crystal  case  method  remark  result
β-Si3N4(0001) slab terminated by 6.0 NH2 and 6.0 NH per square nanometer of surface  Si atom (in a molecule with no bond to the surface; bonded to H and 3 N) of intact adsorbed SiH(NMe2)3, coverage 0.67 per nm²  HSE06 ΔSCF on r2SCAN+rVV10 geometries  not checked against measurements  core-level Si 2p3/2 binding-energy shift relative to Si bonded to H and 3 N in gaseous SiH(NMe2)3 -0.44 eV
non-crystalline SiO2 carrying 4.1 OH per nm² of surface  Si atom (in C2H5OSi; bonded to O, and to 3 O of the surface) of the adsorbed product of the step O-H* + (O)2Si(OEt)2* → (O)3Si(OEt)* + EtOH (earlier: Si(OEt)4 binds at O-H and loses OEt as EtOH, then the grafted group loses OEt as EtOH to another O-H), coverage 0.69 per nm²  r2SCAN ΔSCF on r2SCAN+rVV10 geometries  not checked against measurements; one small patch, and a learned potential made the glass; the surface is metastable, as it has a lower form; the product may have lower forms  core-level Si 2p3/2 binding-energy shift (relative to Si bonded to 4 O in gaseous Si(OEt)4) 1.28 eV; initial-state part of the Si 2p3/2 shift (relative to Si bonded to 4 O in gaseous Si(OEt)4) 1.83 eV; final-state (screening) part of the Si 2p3/2 shift (relative to Si bonded to 4 O in gaseous Si(OEt)4) -0.55 eV